DFT results

formula; system; functional; remark; result
anatase (TiO2); interstitial argon (Ar_i) diffusion, path: the lowest for long-range travel, charge 0; HSE06; "a rival form or path lies close; not checked against measurements"; "lowest principal value of the saddle's elastic dipole less the ground state's orientation average (positive if it expands the crystal) -6.7 eV; middle principal value of the saddle's elastic dipole less the ground state's orientation average (positive if it expands the crystal) 9.3 eV; highest principal value of the saddle's elastic dipole less the ground state's orientation average (positive if it expands the crystal) 17.7 eV"
exchange reaction GeH2Cl2(g) + BH3(g) → GeH3Cl(g) + BH2Cl(g); -; transition-state theory with Eckart tunneling on ωB97M-V//ωB97X-D3(BJ); not checked against measurements; "log10 of the rate constant in cm³ molecule⁻¹ s⁻¹ (100 °C, high-pressure limit) -18.6; log10 of the rate constant in cm³ molecule⁻¹ s⁻¹ (200 °C, high-pressure limit) -17.4; log10 of the rate constant in cm³ molecule⁻¹ s⁻¹ (300 °C, high-pressure limit) -16.7; log10 of the rate constant in cm³ molecule⁻¹ s⁻¹ (400 °C, high-pressure limit) -16.1"
amorphous Ga-Zn-O with Ga:Zn = 1:2; "O atom (bonded to 1 Ga and 3 Zn; 3.79 Å from the defect) at an O vacancy holding one H (charge +1; as H on metal; the missing O was bonded to 1 Ga and 2 Zn; nearest metals Ga at 1.7 Å, Zn at 1.9 Å, Zn at 3.3 Å, Zn at 3.3 Å and Ga at 3.3 Å)"; r²SCAN; "such values missed their lab check; a learned potential made the glass"; "quadrupole coupling C_Q of ¹⁷O -2.31 MHz; field-gradient asymmetry η 0.35"
adsorbate-free GaAs(110); "reaction Si2H6(g) → SiH3* + SiH3* (dissociative adsorption; SiH3 goes to the Ga atom and SiH3 to the As atom) at two bonded surface atoms (bare Ga and bare As), cell cross-section 1.35 nm² parallel to the surface"; transition-state theory on RPBE//r2SCAN+rVV10; r2SCAN+rVV10 missed its lab check on barriers; "log10 of the rate of crossing the barrier in s⁻¹ (from the gas at 1 Torr, per free site, 400 °C) -10.3; log10 of the rate of crossing the barrier in s⁻¹ (from the gas at 1 Torr, per free site, 550 °C) -8.1; log10 of the rate of crossing the barrier in s⁻¹ (from the gas at 1 Torr, per free site, 700 °C) -6.5"
reaction Sc(Me-amd)2* → Sc(CH3NC(CH3)NCH2)(Me-amd)* + H* on Sc/Si-terminated ScSi(010) (axes c < a < b); Me-amd: N,N'-dimethylacetamidinate; rev-vdW-DF2; this method puts whole depositions too far uphill; reaction energy (each species adsorbed separately) 0.05 eV
cubic ZnO (110) slab model (rock salt, Fm-3m, 10 cation layers, no substrate); (2×2) cell, 5 H2O(ads)/51 Å² on each side; r2SCAN+rVV10; this method missed its lab check; "surface energy (mean of both faces, relative to the crystal and free H2O at 0 K) -0.5 J/m²; energy change from the bare film (per H2O taken up, negative if favorable) -1.587 eV"
amorphous In-Zn oxide (In:Zn = 1:5); "H atom (of a hydroxyl; nearest O at 0.975 and 2.28 Å; its O has Zn at 2.04 Å (which has 4 O), Zn at 2.13 Å (4 O), Zn at 2.17 Å (5 O)) at interstitial H (charge +1; as a hydroxyl; nearest metals Zn at 2.4 Å, Zn at 2.4 Å, Zn at 2.5 Å, Zn at 2.8 Å and Zn at 2.8 Å)"; LAK on r2SCAN geometries; "such values missed their lab check, which had only other elements; a learned potential made the glass"; "quadrupole coupling C_Q of ²H 0.272 MHz; field-gradient asymmetry η 0.02"
fluorinated m-ZrO2(-111) with 18.0 F/nm²; "reaction Zr* + 4 F* + 3 Zn(C2H5)2(g) → Zr vacancy + ZrF(C2H5)3(g) + 3 ZnF(C2H5)(g) at a top Zr atom (originally bonded to 6 F; already out on the surface, 6.4 Å from its lattice site), reconstructed surface, 1.33 nm² cell"; HSE06-D3(BJ)//r2SCAN+rVV10; "r2SCAN+rVV10 missed its lab check on which materials etch; the last uptake includes an O atom's return to its site; the surface has many rebuilt forms, and lower ones may exist; the surface is metastable, as it has a lower form"; overall reaction energy per atom removed 6.09 eV
the reaction CH2CCHC* → CHCCHC* + H* on Al/Cu-terminated θ-CuAl2(101); -; harmonic transition-state theory on r2SCAN+rVV10//rev-vdW-DF2; "the same calculation in rev-vdW-DF2 missed its lab check on barriers; the surface itself rearranges"; "log10 of the forward rate constant in s⁻¹ (200 °C) -2.2; log10 of the forward rate constant in s⁻¹ (300 °C) 0.4; log10 of the forward rate constant in s⁻¹ (400 °C) 2.3; log10 of the backward rate constant in s⁻¹ (300 °C, per site at unit coverages) 4.5"
bilayer of SnSSe (Se-Sn-S from the bottom) on SnSSe (S-Sn-Se from the bottom) with its upper layer shifted 7/12 of the cell's long diagonal from AbC CaB stacking; in-plane positions lettered from the bottom up, anions as capitals, AbC AbC corresponds to 1/3; r2SCAN+rVV10; not checked against measurements; "energy relative to AbC AbC stacking 17.61 meV per unit cell; interlayer spacing between the facing atomic planes 3.314 Å"
amorphous In-Ga-O with In:Ga = 3:1; Ga atom (bonded to 5 O at 1.90 to 2.10 Å), defect-free, melt-quenched sample 8; LAK on r2SCAN geometries; "such values missed their lab check; a learned potential made the glass"; quadrupole coupling C_Q of ⁷¹Ga 17.6 MHz
manganese-doped ZnO, hexagonal BN-like polymorph with planarity enforced, 4.17% cation-site doping; no applied stress, one SQS realization with cell contents Zn46Mn2O48; PBEsol; not checked against measurements; "lattice constant a 3.416 Å; lattice constant c 4.487 Å"